Computed values

KCdCl2Br (P4/mmm); AM05; volume 29.7 Å³ per atom